Computed values

Q: What does PBEsol give for PdIrGe (palladium iridium germanide) (space group Pm)?
A: The density ρ is 13.87 g/cm^3, the nearest-neighbor distance averaged over all atoms is 2.460 Å, the cell length a is 6.378 Å, the b-axis length is 3.743 Å, the unit-cell edge length c is 6.380 Å and the lattice angle β of the conventional cell is 118.9 degrees.

Task: estimate the PBEsol result for HfGe2TiO8 (space group I-4) (remark: doubtful).
Answer: density ρ 7.024 g/cm^3 and average distance from Ge to its 4 nearest neighbors 1.783 Å